gallium niobium oxide GaNbO₄ (C2/m), biaxially strained by +1.5% in the (001) plane / HSE06 hybrid DFT / calculated lowest direct band-gap energy E_dir: 5.329 eV
AlAu3O6 (C2/m), +0.5% uniaxial strain along [010] / PBEsol+D3(BJ) / calculated lowest direct band-gap energy E_dir: 0.925 eV